PBEsol predicts that Mn$_{2}$FeGe [P4/mmm] has a min. optical phonon freq. at Γ (imag. as negative) of 197.4 cm⁻¹.